compound, symmetry, system, method, remark, net spin moment [μB/atom]
BiO₆Pb₂V, P4/mmm, -, r2SCAN+rVV10, not the ground state, 0.10
Cr₃O₁₄Sr₅V₂, P1, -, r²SCAN, -, 0.08
Nb₂O₈VW, Pmmm, -, r²SCAN, -, 0.25
Fe₄Ir₂NiPt, C2/m, -, PBE, -, 1.45
MgCoGeO4, Imma, +1% biaxial strain in the (010) plane, HSE06, -, 0.00
CrFe₃Ge₈, C222, -, LDA, -, 0.29
Hf₂NbO₈Ti, P-42m, -, r²SCAN, "doubtful: the run may have ended in a false, metastable or unconverged electronic or spin state", 0.00
K₂O₁₂Rb₂V₅, P-3m1, -, PBE+U, -, 0.24